Calculated properties

[AM05] 4H-SiC, P63mc starting geometry (form 2): ΔE (vs. R3m phase) = 0.13 meV atom⁻¹